Computed values

r²SCAN+D3(BJ) predicts that Sn4VTe10 [#164] (remark: doubtful: it relaxed to a cell whose proportions differ from the given one's by over 8%) has a density of states within about 0.4 eV of the Fermi level of 0.511 states/eV per atom, a spin polarisation near the Fermi level of 27.06 % and a largest spin moment on one atom of 2.065 μB. r²SCAN-L predicts that AgNi8In3 [R3m] (at 10 GPa) has a density of states within about 0.4 eV of the Fermi level of 1.003 states/eV per atom. r²SCAN predicts that In5GaN5As [P3m1] has a density of states within about 0.4 eV of the Fermi level of 0.093 states/eV per atom. PBEsol predicts that Ta11W [Cmmm] (+4.5% biaxial strain in the (001) plane, other dimensions held) has a density of states within about 0.4 eV of the Fermi level of 1.327 states/eV per atom, an energy relative to the unstrained cell of 93.52 meV/atom and a mean in-plane stress, positive in tension of 17.32 GPa. PBEsol predicts that Mo5Ge3 [#140] (+1.5% uniaxial deformation along [001]) has a density of states within about 0.4 eV of the Fermi level of 0.698 states/eV per atom, an energy relative to the unstrained cell of 3.098 meV/atom and a uniaxial stress, positive in tension of 4.320 GPa. WC predicts that CdCu2GeS2Te2 [#40] (+2.4% (100) biaxial strain, out-of-plane dimension fixed) has a density of states within about 0.4 eV of the Fermi level of 0.184 states/eV per atom. HISS predicts that PtRhNiAl3 [I4/mmm] has a density of states within about 0.4 eV of the Fermi level of 0.249 states/eV per atom. PBEsol gives NiVSc2O6 [#14] (remark: doubtful) a density of states within about 0.4 eV of the Fermi level of 0.322 states/eV per atom and a spin polarisation near the Fermi level of -86.96 %. HSE06 gives Zr2Hf2C2SeS [#156] (P3m1 ordering, 5% unlike pairs) a density of states within about 0.4 eV of the Fermi level of 0.168 states/eV per atom. r²SCAN gives Ni8B3C [P422] (-1.2% biaxial strain in the (110) plane) a density of states within about 0.4 eV of the Fermi level of 0.597 states/eV per atom, an energy relative to the unstrained cell of 3.538 meV/atom and a mean in-plane stress, positive in tension of -5.690 GPa. LDA gives Hf3C2Sb [#194] a density of states within about 0.4 eV of the Fermi level of 0.327 states/eV per atom. PBEsol gives Zn2AgMgS4 [#40] a density of states within about 0.4 eV of the Fermi level of 0.378 states/eV per atom, a shear modulus (Hill average) of 17.31 GPa, a Young's modulus (Hill average) of 47.93 GPa, a Poisson's ratio (Hill average) of 0.385, a longitudinal speed of sound in a polycrystal of 4.853 km/s and a transverse speed of sound in a polycrystal of 2.100 km/s. rev-vdW-DF2 gives Mo3VS8 [P-6m2] (-1.5% biaxial strain in the (0001) plane) a density of states within about 0.4 eV of the Fermi level of 0.200 states/eV per atom, a spin polarisation near the Fermi level of -7.24 %, a largest spin moment on one atom of 0.527 μB, an energy relative to the unstrained cell of 6.902 meV/atom and a mean in-plane stress, positive in tension of -4.089 GPa. r²SCAN predicts that Os2FeZrB2 [#65] (parallel spins) has a density of states within about 0.4 eV of the Fermi level of 0.456 states/eV per atom, a spin polarisation near the Fermi level of -17.31 % and a largest spin moment on one atom of 2.136 μB. optPBE-vdW predicts that Fe2MnSi [#123] has a density of states within about 0.4 eV of the Fermi level of 1.100 states/eV per atom, a spin polarisation near the Fermi level of 8.90 % and a largest spin moment on one atom of 2.737 μB. PBEsol gives Cu9Pd2Pt [#139] (I4/mmm ordering, 56% unlike pairs) a density of states within about 0.4 eV of the Fermi level of 0.405 states/eV per atom and an energy relative to the P4/mmm order of -1.555 meV/atom.